According to RPBE at r²SCAN's lattice, a pair made of the N vacancy and a H interstitial in beta-Si3N4 (charge +2, Cs symmetry) has a mean separation of the defect's hydrogen atom from 2 neighbouring silicon atoms of 1.744 angstrom. At the DFT (r2SCAN) level, a pair made of a substitutional N impurity at the C site and a H interstitial in 4H-SiC [P6_3mc] (4H polytype, charge 0, Cs symmetry) shows a mean separation of the defect's hydrogen atom from 2 neighbouring silicon atoms of 1.665 angstrom, a mean separation of the defect's nitrogen atom from 2 neighbouring silicon atoms of 1.846 angstrom and a net integrated spin magnetization of 0 μB.